DFT results

* WIr2Ga in P4/mmm: PET-OMAD-S (machine-learned potential) (remark: without LO-TO splitting) highest phonon wavenumber at q = 0 (without LO–TO splitting) 233 cm^-1
* Zr2Ti2N3 in C2/m: PBEsol (remark: without LO-TO splitting) highest phonon wavenumber at q = 0 (without LO–TO splitting) 602 cm^-1
* rhombohedral rhodium aluminum sulfide (RhAl3S6) in R-3: PBEsol (remark: without LO-TO splitting) highest phonon wavenumber at q = 0 (without LO–TO splitting) 398 cm^-1
* Sc2Ag2C in R-3m: PBEsol (remark: without LO-TO splitting) highest phonon wavenumber at q = 0 (without LO–TO splitting) 514 cm^-1
* orthorhombic Cu2GeSe3 in Cmc21: PBEsol (remark: without LO-TO splitting) highest phonon wavenumber at q = 0 (without LO–TO splitting) 271 cm^-1
* tetragonal intermetallic Zr3Fe2Cu in P4/mmm: PET-OMat-S (machine-learned potential) (remark: without LO-TO splitting) highest phonon wavenumber at q = 0 (without LO–TO splitting) 232 cm^-1
* trigonal rubidium lithium iridium hydride (Rb2LiIrH6) in P-3m1: PBEsol (remark: without LO-TO splitting) highest phonon wavenumber at q = 0 (without LO–TO splitting) 1983 cm^-1
* cubic yttrium gallium fluoride (YGaF6) in Fm-3m: SevenNet-l3i5 (machine-learned potential) (remark: without LO-TO splitting) highest phonon wavenumber at q = 0 (without LO–TO splitting) 635 cm^-1